Calculated properties

Compound; Space group; Theory; Volume [Å³/atom]
Mg2CdZnS3O; Pm; LDA; 19.2
RuCo₂NiSi₈ (ruthenium cobalt nickel silicide); P2/m; r2SCAN; 13.2